Calculated properties

## Be3ZnS3Se (space group R3m)
PBE+D3 results
formation energy from the elements: -0.92 eV per atom

## germanium(II) fluoride (GeF2) (space group P4_2/mnm)
DFT (LDA) results
remark: doubtful: it includes the strain energy of another functional's geometry
formation energy from the elements: -2.08 eV per atom
expt.: GeF2 (P212121): formation enthalpy -157.35 kcal/mol (298 K)

## AlNbAs2I2 (space group P2/m)
PET-OMat-S (machine-learned potential) results
remark: doubtful: it includes the strain energy of another functional's geometry
formation energy from the elements: -0.16 eV per atom

## ordered In0.25Ga0.625Al0.125N (space group P3m1)
DFT-r2SCAN results
remark: doubtful: it includes the strain energy of another functional's geometry
formation energy from the elements: -0.54 eV per atom